crystal  symmetry  case  method  remark  result
SnPbS2  Pmmm  -  r²SCAN  -  E_form -0.53 eV/atom
Bi2Te3O10  C2/c  biaxially strained by -2.25% in the (001) plane  PBEsol  -  hole effective mass (harmonic mean over directions) 1.430 mₑ; ΔE vs. the undeformed cell 4.024 meV/atom; average in-plane stress (tensile positive) -1.603 GPa
Gd4GeAsSe2  P2/m  -  PBEsol  -  atomic volume 24.5 Å³/atom
Hf3Cu  P4/mmm  -  PBEsol  -  lowest optical-branch frequency at the BZ center (negative for an imaginary mode) 80.56 cm^-1
Mn2Co2Pd2GaAl  P-4m2  -  r2SCAN+rVV10  -  magnetic moment per atom 1.27 Bohr magnetons per atom
Ta2AgCo3Ni2  Cmmm  -  PBEsol  -  D(E) averaged from about 0.2 eV below to about 0.2 eV above EF 0.336 states/eV per atom; modulus of rigidity (Hill average) 114.0 GPa; Young's modulus (Voigt–Reuss–Hill average) 293.9 GPa; polycrystalline Poisson's ratio ν (Hill average) 0.290; longitudinal acoustic velocity (polycrystalline average) 5.508 km/s; transverse wave speed cT in a polycrystalline solid 2.998 km/s
Mg2Co2CuO5  Amm2  -  r²SCAN  -  atomic volume 10.2 Å³/atom
HfMo2O8  P-3m1  -  PET-OMAD-S+D3(BJ) (machine-learned potential)  without LO-TO splitting  highest-frequency Γ mode without LO–TO splitting 1009 cm^-1
C4Br2F6Te  C2/c  at 6 GPa  CAM-B3LYP+SOC  -  calculated lowest direct band-gap energy E_dir 5.973 eV
CaCoS2O8  C2/m  uniaxially strained by -0.5% along [100]  PBEsol  -  atomic volume 12.2 Å³/atom
Pr2O2S  P-3m1  -  r2SCAN+D4  -  magnetic moment per atom 0.80 Bohr magnetons per atom
Na2LiNiH6  Fm-3m  external pressure of 3 GPa  PBEsol  -  D(E) averaged from about 0.2 eV below to about 0.2 eV above EF 0.254 states/eV per atom
KBaSb  P-62m  -  r²SCAN  -  average electron effective mass 0.26 mₑ
TiCo2NiSi5  P3m1  -  SCAN  -  E_form -0.49 eV/atom
rhombohedral LaNiO3  -  biaxially strained by +3% in the (0001) plane  r2SCAN+SOC  -  D(E) averaged from about 0.2 eV below to about 0.2 eV above EF 0.337 states/eV per atom; ΔE vs. the undeformed cell 19.38 meV/atom; average in-plane stress (tensile positive) 9.041 GPa
LuAlSi2  P-3m1  -  HISS  -  D(E) averaged from about 0.2 eV below to about 0.2 eV above EF 0.251 states/eV per atom